DFT results

With rev-vdW-DF2, we obtain for GeSb2Se2Te2 in R3m a lowest ω_opt(Γ) (< 0 if imaginary) of 38.11 cm^-1.
With MACE-MPA-0 (machine-learned potential), we obtain for Nb2CrMnP2 in Pmn21 a lowest ω_opt(Γ) (< 0 if imaginary) of 136.2 cm^-1.
With PBEsol, we obtain for Ta2NbN3 in P-62c a lowest ω_opt(Γ) (< 0 if imaginary) of 151.6 cm^-1.
Calculations on IrCo6 in C2/m with MACE-MPA-0 (machine-learned potential) yield a lowest ω_opt(Γ) (< 0 if imaginary) of 101.9 cm^-1.
Calculations on W6Mo in C2/m with PBEsol yield a lowest ω_opt(Γ) (< 0 if imaginary) of 100.6 cm^-1.
Calculations on Sc3In2N5 in C2/m with PET-OMat-S+D3(BJ) (machine-learned potential) yield a lowest ω_opt(Γ) (< 0 if imaginary) of 128.9 cm^-1.
With PBEsol, we obtain for TiMoCo in Ima2 a lowest ω_opt(Γ) (< 0 if imaginary) of 135.8 cm^-1.
With PBE, we obtain for HfZr2N3 in I4/mmm a lowest ω_opt(Γ) (< 0 if imaginary) of 139.9 cm^-1.
With PBEsol, we obtain for Cu4OS in P-43m a lowest ω_opt(Γ) (< 0 if imaginary) of -25.58 cm^-1.
Calculations on NbAsP in C2/m with PET-OMAD-S (machine-learned potential) yield a lowest ω_opt(Γ) (< 0 if imaginary) of 137.8 cm^-1.
Calculations on MnFeNi in P3m1 with PBEsol yield a lowest ω_opt(Γ) (< 0 if imaginary) of 122.2 cm^-1.
Calculations on CdHgZn2S4 in P3m1 with Stillinger-Weber (force field) yield a lowest ω_opt(Γ) (< 0 if imaginary) of 53.05 cm^-1.
Calculations on Li2RuSb2 in Cmcm with PET-OMAD-S (machine-learned potential) yield a lowest ω_opt(Γ) (< 0 if imaginary) of 19.80 cm^-1.
Calculations on Hf5NbN6 in C2/m with SevenNet-0 (machine-learned potential) yield a lowest ω_opt(Γ) (< 0 if imaginary) of -73.58 cm^-1.
Calculations on PtPdSi2 in Pmc21 with PET-OMat-S (machine-learned potential) yield a lowest ω_opt(Γ) (< 0 if imaginary) of 36.57 cm^-1.
With PET-OMat-S (machine-learned potential), we obtain for PtSi4 in P4/nbm a lowest ω_opt(Γ) (< 0 if imaginary) of 98.74 cm^-1.